[PBEsol ΔSCF on r²SCAN+rVV10 geometries] Ir(111) with a quarter monolayer of O adsorbed at fcc hollows in a (2×2) pattern, F atom (bonded to Ti; one of 2 alike) of intact adsorbed TiF4, areal coverage of 0.98 per square nanometer (remark: its lab check passed, but had no case like this; partly dissociated, with a bond stretched by over 18%; a bond of the surface opens): binding energy of the F 1s photoemission line (zero at the Fermi level, calibrated using one measured line) = 683.09 eV
[r²SCAN ΔSCF on r²SCAN+rVV10 geometries] clean α-Al₂O₃(0001), F atom (bonded to Al of the surface) of intact adsorbed SF4, areal coverage of 0.73 per square nanometer (remark: its lab check passed, but had no case like this; partly dissociated, with a bond stretched by over 18%; at best metastable, as a reacted form is lower; less sure, as electrons probably drifted into a level that the hole pulls down): F 1s binding energy (referenced to the vacuum level of the adsorbate-free surface, calibrated to one measured line) = 690.84 eV
[HSE06 ΔSCF on r²SCAN+rVV10 geometries] HfO₂(1̄11) (monoclinic, fluorinated, F coverage 18.3 nm⁻²), surface F atom (bonded to Hf, and to Zr of the adsorbate; 0.1 Å below the adsorbate-free surface's top heavy atom) beside intact adsorbed ZrCl4, areal coverage of 0.76 per square nanometer (remark: its lab check passed, but had no case like this; the surface is metastable, as it has a lower form; partly dissociated, with a bond stretched by over 18%): F 1s binding energy (referenced to the vacuum level of the adsorbate-free surface, calibrated to one measured line) = 692.46 eV
[r²SCAN ΔSCF on HSE06 geometries] SiO2 on the polar faces of 4H-SiC (model 4), added F atom (bonded to 1 H at 0.94 Å; 2.2 Å into the amorphous SiO2 from the interface at the Si face (0001) of 4H-SiC) at a regular C-C bond with added 2 F (charge +1; spin moment 1 μB; 0.1 Å into the 4H-SiC from the interface at the Si face (0001) of 4H-SiC) in a stack (remark: atoms' shifts narrowly missed their lab check; one small model of the interface; the mean of any spin-split line; the passivant doesn't stay bonded at the defect; a bond of the stack has broken; the named bond stays whole, and another breaks): F 1s BE (vs. 4H-SiC VBM, calibrated to one measured line) = 685.15 eV